Q: What does r²SCAN molecular dynamics give for the recoil ejection of GeCl from the surface of 2×1 reconstructed Si0.5Ge0.5(100) surface, each dimer atom bearing one H, with Cl substituted for H at a density of 6.5 per square nanometre (7.012 eV outward normal kick, whole GeCl moiety, anchored by 2 Ge-Ge and 1 Ge-Si back-bonds, Ge 2.05 Å below the highest atom, 1.22 nm² cell, 0 K, 1 trajectory)?
A: The GeCl displacement along the outward normal at t = 15.48 fs is 0.54 angstrom, the GeCl displacement along the outward normal at t = 31.79 fs is 1.04 angstrom, the GeCl displacement along the outward normal at t = 50.4 fs is 1.51 angstrom, the GeCl displacement along the outward normal at t = 76.49 fs is 2.06 angstrom, the GeCl displacement along the outward normal at t = 100.34 fs is 2.50 angstrom and the GeCl displacement along the outward normal at t = 132.13 fs is 3.01 angstrom.